First-principles data

Task: estimate the PBE0-D3(BJ)//ωB97X-D3(BJ) result for the gas-phase dissociative electron attachment e⁻ + ZnH(OMe) → Zn(OMe) + H⁻ (remark: not checked against measurements).
Answer: thermochemical threshold Eth(0 K) 2.71 eV

Q: What does PBE0-D3(BJ)//ωB97X-D3(BJ) give for the gas-phase electron-impact dissociative ionization SbHF + e⁻ → H⁺ + SbF + 2e⁻ (remark: not checked against measurements)?
A: The thermochemical threshold Eth(0 K) is 16.13 eV.

Task: estimate the PBE0-D3(BJ)//ωB97X-D3(BJ) result for the gas-phase dissociative ionization e⁻ + TaMeCl4 → TaMeCl3⁺ + Cl + 2 e⁻ (remark: not checked against measurements).
Answer: thermochemical threshold Eth(0 K) 10.63 eV

Q: What does r2SCAN-D4//ωB97X-D3(BJ) give for the gas-phase ion-pair formation e⁻ + AlH2(nBu) → AlH2⁻ + nBu⁺ (rearranged) + e⁻ (remark: not checked against measurements)?
A: The thermochemical threshold Eth(0 K) is 9.21 eV.

Task: estimate the PBE0-D3(BJ)//ωB97X-D3(BJ) result for the breakup of a free Zn(SiH3) molecule into atomic zinc and SiH3⁻ on electron capture (remark: not checked against measurements).
Answer: thermochemical threshold Eth(0 K) -0.64 eV

Q: What does PBE0-D3(BJ)//ωB97X-D3(BJ) give for the gas-phase electron-impact dissociative ionization MoH6 + e⁻ → H⁺ + MoH5 + 2e⁻ (remark: not checked against measurements)?
A: The thermochemical threshold Eth(0 K) is 16.12 eV.

Task: estimate the CCSD(T)//ωB97X-D3(BJ) result for the gas-phase ion-pair formation e⁻ + MgCp(SH) → MgCp⁺ + SH⁻ + e⁻ (remark: not checked against measurements).
Answer: thermochemical threshold Eth(0 K) 7.97 eV

Task: estimate the r2SCAN-D4//ωB97X-D3(BJ) result for the gas-phase dissociative electron attachment e⁻ + Ti(NMe2)2(OH)2 → Ti(NMe2)2(OH)⁻ + OH (remark: not checked against measurements; a ground state's spin is unsure).
Answer: thermochemical threshold Eth(0 K) 4.91 eV

Task: estimate the PBE0-D3(BJ)//ωB97X-D3(BJ) result for the dipolar dissociation (DD) channel e⁻ + SeOCl2 → O⁻ + [SeCl2]⁺ + e⁻ (gas phase) (remark: not checked against measurements).
Answer: thermochemical threshold Eth(0 K) 11.42 eV

Q: What does B2GP-PLYP-D3(BJ)//ωB97X-D3(BJ) give for the gas-phase dissociative ionization e⁻ + AsMe2(NCO) → AsMe(NCO)⁺ + CH3 + 2 e⁻ (remark: not checked against measurements)?
A: The thermochemical threshold Eth(0 K) is 10.58 eV.

Q: What does ωB97M-V//ωB97X-D3(BJ) give for the dipolar dissociation (DD) channel e⁻ + WHCl2 → H⁻ + [WCl2]⁺ + e⁻ (gas phase) (remark: not checked against measurements)?
A: The thermochemical threshold Eth(0 K) is 10.28 eV.

Task: estimate the B2GP-PLYP-D3(BJ)//ωB97X-D3(BJ) result for the gas-phase electron-impact dissociative ionization PdBr + e⁻ → Br⁺ + Pd + 2e⁻ (remark: not checked against measurements; includes a large, rough spin-orbit shift).
Answer: thermochemical threshold Eth(0 K) 14.00 eV

Q: What does ωB97M-V//ωB97X-D3(BJ) give for the gas-phase dissociative electron attachment e⁻ + CH2C≡CH → CHCCH⁻ + H (parent molecule: propargyl radical) (remark: not checked against measurements)?
A: The thermochemical threshold Eth(0 K) is 3.05 eV.

Q: What does CCSD(T)//ωB97X-D3(BJ) give for the gas-phase electron-impact dissociative ionization OBr2 + e⁻ → Br⁺ + BrO + 2e⁻ (remark: not checked against measurements)?
A: The thermochemical threshold Eth(0 K) is 12.98 eV.

Task: estimate the B2GP-PLYP-D3(BJ)//ωB97X-D3(BJ) result for the gas-phase dissociative electron attachment e⁻ + SbH2(tBu) → SbH2 + tBu⁻ (remark: not checked against measurements).
Answer: thermochemical threshold Eth(0 K) 2.19 eV

Q: What does CCSD(T)//ωB97X-D3(BJ) give for the gas-phase ion-pair formation e⁻ + AlMe2(CF3) → AlMe2⁺ + CF3⁻ + e⁻ (remark: not checked against measurements)?
A: The thermochemical threshold Eth(0 K) is 8.00 eV.

Q: What does r2SCAN-D4//ωB97X-D3(BJ) give for the dipolar dissociation (DD) channel e⁻ + WCl4 → Cl⁻ + [WCl3]⁺ + e⁻ (gas phase) (remark: not checked against measurements; a ground state's spin is unsure)?
A: The thermochemical threshold Eth(0 K) is 8.52 eV.

Task: estimate the B2GP-PLYP-D3(BJ)//ωB97X-D3(BJ) result for dissociative electron capture by gaseous ZnCl(NC4H8) to give Zn(NC4H8)⁻ and atomic chlorine (ligand: pyrrolidino) (remark: not checked against measurements).
Answer: thermochemical threshold Eth(0 K) 3.16 eV

Q: What does B2GP-PLYP-D3(BJ)//ωB97X-D3(BJ) give for the gas-phase dissociative electron attachment e⁻ + FeCp(SiH3)(CO)2 → FeCp(CO)2⁻ + SiH3 (remark: not checked against measurements)?
A: The thermochemical threshold Eth(0 K) is 0.70 eV.

Task: estimate the B2GP-PLYP-D3(BJ)//ωB97X-D3(BJ) result for the gas-phase ion-pair formation e⁻ + Ru(EtCp)Et(CO) → Ru(EtCp)Et⁻ + CO⁺ + e⁻ (remark: not checked against measurements).
Answer: thermochemical threshold Eth(0 K) 16.04 eV

Q: What does CCSD(T)//ωB97X-D3(BJ) give for the gas-phase ion-pair formation e⁻ + HMe-amd → Me-amd⁺ (rearranged) + H⁻ + e⁻ (parent molecule: N,N'-dimethylacetamidine) (remark: not checked against measurements)?
A: The thermochemical threshold Eth(0 K) is 11.55 eV.

Q: What does r2SCAN-D4//ωB97X-D3(BJ) give for the gas-phase ion-pair formation e⁻ + W(NtBu)2(NMe2) → W(NtBu)2⁺ + NMe2⁻ + e⁻ (remark: not checked against measurements)?
A: The thermochemical threshold Eth(0 K) is 9.90 eV.

Task: estimate the CCSD(T)//ωB97X-D3(BJ) result for the gas-phase dissociative ionization e⁻ + SiFBrI2 → SiBrI2⁺ + F + 2 e⁻ (remark: not checked against measurements).
Answer: thermochemical threshold Eth(0 K) 13.57 eV

Task: estimate the ωB97M-V//ωB97X-D3(BJ) result for the gas-phase dissociative ionization e⁻ + Sb(OMe)2 → Sb(OMe)⁺ + OCH3 + 2 e⁻ (remark: not checked against measurements).
Answer: thermochemical threshold Eth(0 K) 10.52 eV